Calculated properties

r²SCAN+rVV10 predicts that V2SeBr2 [P-3m1] has a crystal density of 5.02 g/cm³ and an energy of cohesion of 4.25 eV/atom.

PBE predicts that Na2MnSnS4 [P2/m] has a crystal density of 3.51 g/cm³, an energy relative to competing phases of 30 meV/atom, an energy of cohesion of 3.45 eV/atom and a DOS(E_F) of 0.27 per eV per atom.

r2SCAN gives S2 Se1 Tm2 [C2] a crystal density of 6.34 g/cm³ and an energy relative to competing phases of 33 meV/atom.

r2SCAN predicts that LaLu3O6 [P21/m] has a crystal density of 9.07 g/cm³ and an energy of cohesion of 7.15 eV/atom.

r²SCAN+U predicts that K1 Lu1 O6 Ti2 [Pmc2₁] has a crystal density of 5.90 g/cm³ and an energy relative to competing phases of 22 meV/atom.

PBE gives Gd1 Sc1 Si2 [Pmmn] a crystal density of 5.30 g/cm³, an energy relative to competing phases of 23 meV/atom, an energy of cohesion of 5.03 eV/atom and a DOS(E_F) of 0.48 per eV per atom.

r²SCAN+rVV10 gives LuMoBO6 [P21] a crystal density of 6.30 g/cm³ and an energy of cohesion of 6.56 eV/atom.

r²SCAN+rVV10 gives Rb4Pb2Ti3O7 [P-1] a crystal density of 4.74 g/cm³, an energy relative to competing phases of 35 meV/atom and an energy of cohesion of 5.12 eV/atom.